First-principles data

1. tungsten (110) surface with a half-monolayer (2×1) oxygen overlayer in threefold hollow sites, after adsorption of 3.5 chlorine atoms per square nanometer, 1.13 nm^2 surface supercell: r²SCAN+rVV10 pre-modification mean Bader charge of surface W that becomes bonded to 1 added Cl 0.47 e, Q_Bader (mean, after modification) of surface W bonded to 1 added Cl 0.63 e, avg. length of intact W–O/W–W back bonds, before modification, surface W binding 1 added Cl 2.606 Å, ⟨d⟩ after modification (intact back bonds to O and W, surface W with 1 added Cl) 2.614 Å
2. reconstructed C54 TiSi2(001) slab with 7.7 F per nm² adsorbed, 1.57 nm^2 surface supercell: r²SCAN+rVV10 (remark: a rebuilt layer, which a real surface needn't reach) pre-modification mean Bader charge of surface Ti that becomes bonded to 1 added F 1.25 e, Q_Bader (mean, after modification) of surface Ti bonded to 1 added F 1.35 e, avg. length of intact Ti–Si/Ti–Ti back bonds, before modification, surface Ti binding 1 added F 2.653 Å, ⟨d⟩ after modification (intact back bonds to Si and Ti, surface Ti with 1 added F) 2.694 Å
3. initially uncovered monoclinic-phase WO3 (001) facet following adsorption of 0.9 HCl per square nanometre, 1.08 nm^2 surface supercell: r²SCAN+rVV10 pre-modification mean Bader charge of surface W that becomes bonded to 1 added Cl 3.13 e, Q_Bader (mean, after modification) of surface W bonded to 1 added Cl 3.13 e, avg. W-O back bond length, surface before modification, intact bonds, surface W with 1 added Cl 1.851 Å, mean interatomic distance along intact W–O back bonds in the modified surface, for surface W binding 1 added Cl 1.882 Å
4. initially bare β-Si3N4(10-10), after adsorbing 6.0 H per nm², 1.32 nm² cell: r²SCAN+rVV10 (remark: a rebuilt layer, which a real surface needn't reach) pre-modification mean Bader charge of surface N that becomes bonded to 1 added H -2.28 e, Q_Bader (mean, after modification) of surface N bonded to 1 added H -2.03 e, avg. N-Si back bond length, surface before modification, intact bonds, surface N with 1 added H 1.614 Å, mean interatomic distance along intact N–Si back bonds in the modified surface, for surface N binding 1 added H 1.701 Å